Calculated properties

formula  system  functional  remark  result
thermal ALD MoSi₂ from MoI₄ + SiH₄ + H₂ (in that order) on Mo/Si-terminated tetragonal MoSi₂(110)  doses: 10 Pa for 2 s then 100 Pa for 10 s then 100 Pa for 10 s, with 5 s purges  a mean-field microkinetic model on rev-vdW-DF2 (worse than guessing on published processes)  this model missed its lab check; growth from the precursor alone may be false; some by-products' volatility is assumed; self-limited growth; the outcome rests on a by-product's vapour pressure, which is very unsure  net number of Mo atoms deposited per unit area per cycle at 400 °C 5.2 atoms/nm²; net number of Si atoms deposited per unit area per cycle at 400 °C 10 atoms/nm²
thermal ALD of Mo on Mo(110) from Mo(PhEt)2, then HI, then H2  doses: 10 Pa for 2 s then 100 Pa for 10 s then 100 Pa for 10 s, with 5 s purges, PhEt: ethylbenzene  a mean-field microkinetic model on optB88-vdW//rev-vdW-DF2 (worse than guessing on published processes)  this model missed its lab check; the model has no sink for the precursor's carbon, so any that stays limits growth; no growth of Mo, with solid MoC favoured; that may be false, as this functional puts deposition too far uphill  net number of Mo atoms deposited per unit area per cycle at 300 °C 0.00 atoms/nm²
thermal ALD of Mo5Si3 on Si-terminated Mo5Si3(110) from MoOCl4, then Si3H8  doses: 10 Pa for 2 s then 100 Pa for 10 s, with 5 s purges  a mean-field microkinetic model on rev-vdW-DF2 (worse than guessing on published processes)  this model missed its lab check; saturation is unsure, as dense layers rebuild the surface; no growth of Mo5Si3, with solid SiO2 favoured; that may be false, as this functional puts deposition too far uphill  net number of Mo atoms deposited per unit area per cycle at 100 °C 0.00 atoms/nm²; net number of Si atoms deposited per unit area per cycle at 100 °C 0.00 atoms/nm²; net number of Mo atoms deposited per unit area per cycle at 200 °C 0.00 atoms/nm²; net number of Si atoms deposited per unit area per cycle at 200 °C 0.00 atoms/nm²; net number of Mo atoms deposited per unit area per cycle at 300 °C 0.00 atoms/nm²; net number of Si atoms deposited per unit area per cycle at 300 °C 0.00 atoms/nm²